Ba$_2$N$_2$Br [C2/c, No. 15] by r2SCAN → formation energy -1.4 eV atom⁻¹
Al5P2As2Sb [Imm2] by PET-OMAD-S (machine-learned potential) → formation energy -0.4 eV atom⁻¹
Sc$_3$Pd$_2$Mg [P4/mmm, No. 123] by vdW-DF3-opt1 → formation energy -0.6 eV atom⁻¹
Mn5Al2 [R-3m] by HSE06 (remark: doubtful) → formation energy 0.0 eV atom⁻¹
MgHg$_2$S$_3$ [Immm, No. 71] by MACE-MPA-0 (machine-learned potential) → formation energy -0.4 eV atom⁻¹
Ba$_4$Hg [I4/m, No. 87] by AM05 (remark: doubtful: it includes the strain energy of another functional's geometry) → formation energy -0.2 eV atom⁻¹
Sr$_2$CuIn$_3$ [Cm, No. 8] by HSE06 → formation energy -0.4 eV atom⁻¹
Ti3ZnAl2 [Cmmm] by LDA → formation energy -0.4 eV atom⁻¹
Ti$_2$Ni$_5$Pd [C222, No. 21] by RPA@r2SCAN → formation energy -0.4 eV atom⁻¹
stannite Cu$_2$CdGeSe$_4$ [I$\bar{4}$2m, No. 121] by HSE06 → formation energy -0.5 eV atom⁻¹
In$_2$Ge$_2$Ga$_2$Te$_3$Se$_3$ [Amm2, No. 38] by BEEF-vdW → formation energy -0.2 eV atom⁻¹
Mg$_2$ScPb [P4/mmm, No. 123] by PET-OMAD-S (machine-learned potential) → formation energy -0.3 eV atom⁻¹
Pt$_3$Si [Pm$\bar{3}$m, No. 221] by OFR2 → formation energy -0.3 eV atom⁻¹; vs experiment: Pt3Si (phase not stated): formation enthalpy -211 kJ/mol (298 K)
BeCaSnSiP$_4$ [I$\bar{4}$, No. 82] by PBEsol → formation energy -0.3 eV atom⁻¹
Nb2Si [P63/mmc] by vdW-DF3-opt2 → formation energy -0.3 eV atom⁻¹
Mn$_2$NiSi [P4/mmm, No. 123] by optB86b-vdW (remark: doubtful: it includes the strain energy of another functional's geometry) → formation energy -0.3 eV atom⁻¹